Computed values

hexagonal Ir2K3H9 [P6_3/mmc] was studied in r2SCAN, where its K0 equals 21 GPa.

orthorhombic Cd4Se3S(1 1 0) [Pmn2_1] was studied in r²SCAN+rVV10, where its specific surface energy equals 0.45 J/m².

Within r2SCAN, the (1 1 1) surface of famatinite (Cu3SbS4) is found to have a specific surface energy of 0.34 J/m².

Within r2SCAN, tetragonal BiNi2Lu5 [I4/mcm] is found to have a formation energy of -0.47 eV/atom.

Within r2SCAN, the (100) surface of Ba2Bi2O5 [P21/c] is found to have a specific surface energy of 0.31 J/m².

rhombohedral Al2CS [R-3m] was studied in HSE06, where its calculated band gap equals 3.29 eV.

Within r²SCAN+rVV10, hexagonal WCrSe4 [P-6m2] (remark: the magnetic order is undecided) is found to have a largest atomic magnetic moment of 2.19 Bohr magnetons, a magnetization of 0.00 T and a magnitude of the spin polarization at the Fermi level of 0.00 %.

Within r2SCAN, the (10-14) surface of TbSc2 [R-3m] is found to have a specific surface energy of 1.12 J/m².

Ag2InGaTe2Se2 [C2] was studied in HSE06, where its calculated band gap equals 1.15 eV.

Within PBEsol, tetragonal Nb4O5 [P4_2/nmc] is found to have a formation energy of -2.26 eV/atom.

Within HSE06, Na2HfSi2O7 [P-1] is found to have a calculated direct band gap of 6.48 eV.

Within r²SCAN+U, Ni5GeO4(BO3)2 [Pmc21] is found to have a K0 of 185 GPa.